Computed values

At the r2SCAN+rVV10 level, Al(NMe2)3 adsorbed on α-cristobalite SiO2(101) with 2.4 OSiMe3 and 2.4 OH per nm² (coverage 0.61 per nm², intact) (remark: not checked against measurements; distant slab atoms move, so it may depend on the cell's size; one of several forms of this termination; counts from the monomer, though the vapour can be largely dimers) shows an E$_{slab}$+ads − E$_{slab}$ − E$_{ads}$,free of -0.93 eV.
According to ωB97M-V//r2SCAN+rVV10, HfCl$_{4}$ on a Si(100)-(2×1) slab whose dimer atoms each carry one Cl (coverage 0.85 × 10¹⁴ cm⁻², molecular state) (remark: not checked against measurements) has an E$_{slab}$+ads − E$_{slab}$ − E$_{ads}$,free of -0.38 eV.
At the rev-vdW-DF2//r2SCAN+rVV10 level, O3 adsorbed on bare α-Al2O3(0001) (coverage 0.73 per nm², intact) shows an E$_{slab}$+ads − E$_{slab}$ − E$_{ads}$,free of -1.13 eV.
According to RPBE-D3//r2SCAN+rVV10, SiCl$_{4}$ adsorbed on the hydroxylated ($\bar{1}$11) surface of monoclinic HfO$_{2}$ carrying 2.3 terminal OH, 2.3 bridging OH and 2.3 H$_{2}$O per nm² (coverage 0.76 × 10¹⁴ cm⁻², molecular state) (remark: not checked against measurements; at best metastable, as a reacted form is lower in r2SCAN+rVV10; a bond of the surface opens) has an E$_{slab}$+ads − E$_{slab}$ − E$_{ads}$,free of -0.71 eV.